First-principles data

gaseous As(SiMe3)Cl2, name: dichloro(trimethylsilyl)arsine / binary-encounter-Bethe (BEB) theory on G0W0 levels//ωB97X-D3(BJ) (remark: not checked against measurements) / total electron-impact ionization cross section Q_ion(10 eV): 0.232 Å² / total electron-impact ionization cross section Q_ion(12 eV): 1.01 Å² / total electron-impact ionization cross section Q_ion(15 eV): 3.93 Å² / total electron-impact ionization cross section Q_ion(20 eV): 9.92 Å² / total electron-impact ionization cross section Q_ion(30 eV): 17.8 Å² / total electron-impact ionization cross section Q_ion(50 eV): 23.5 Å²